DFT results

Task: estimate the binary-encounter-Bethe (BEB) theory on Hartree-Fock orbitals with an ωB97M-V threshold result for gaseous SiMe2F2 (name: difluorodimethylsilane) (remark: not checked against measurements).
Answer: σ$_{ion}$ (total, electron impact, 12 eV) 0.0606 Å², σ$_{ion}$ (total, electron impact, 15 eV) 0.367 Å², σ$_{ion}$ (total, electron impact, 20 eV) 2.04 Å², σ$_{ion}$ (total, electron impact, 30 eV) 5.32 Å², σ$_{ion}$ (total, electron impact, 50 eV) 8.46 Å² and σ$_{ion}$ (total, electron impact, 70 eV) 9.45 Å²

Task: estimate the binary-encounter-Bethe (BEB) theory on Hartree-Fock orbitals with an ωB97M-V threshold result for gaseous HfCl3(OtBu) (name: (tert-butoxo)trichlorohafnium) (remark: not checked against measurements; Hartree-Fock's electronic state may differ from DFT's).
Answer: σ$_{ion}$ (total, electron impact, 12 eV) 0.380 Å², σ$_{ion}$ (total, electron impact, 15 eV) 2.31 Å², σ$_{ion}$ (total, electron impact, 20 eV) 7.91 Å², σ$_{ion}$ (total, electron impact, 30 eV) 15.8 Å², σ$_{ion}$ (total, electron impact, 50 eV) 22.5 Å² and σ$_{ion}$ (total, electron impact, 70 eV) 24.1 Å²

Q: What does binary-encounter-Bethe (BEB) theory on Hartree-Fock orbitals with an ωB97M-V threshold give for gaseous MoF3Cl2 (name: dichlorotrifluoromolybdenum) (remark: not checked against measurements; its ionization threshold is unsure; Hartree-Fock's electronic state may differ from DFT's)?
A: The σ$_{ion}$ (total, electron impact, 12 eV) is 0.237 Å², the σ$_{ion}$ (total, electron impact, 15 eV) is 0.855 Å², the σ$_{ion}$ (total, electron impact, 20 eV) is 2.82 Å², the σ$_{ion}$ (total, electron impact, 30 eV) is 6.59 Å², the σ$_{ion}$ (total, electron impact, 50 eV) is 10.3 Å² and the σ$_{ion}$ (total, electron impact, 70 eV) is 11.5 Å².

Q: What does binary-encounter-Bethe (BEB) theory on Hartree-Fock orbitals with an ωB97M-V threshold give for gaseous WF5(OiPr) (name: pentafluoro(isopropoxo)tungsten) (remark: not checked against measurements; Hartree-Fock's electronic state may differ from DFT's)?
A: The σ$_{ion}$ (total, electron impact, 12 eV) is 0.00441 Å², the σ$_{ion}$ (total, electron impact, 15 eV) is 0.438 Å², the σ$_{ion}$ (total, electron impact, 20 eV) is 2.28 Å², the σ$_{ion}$ (total, electron impact, 30 eV) is 7.39 Å², the σ$_{ion}$ (total, electron impact, 50 eV) is 12.9 Å² and the σ$_{ion}$ (total, electron impact, 70 eV) is 15.1 Å².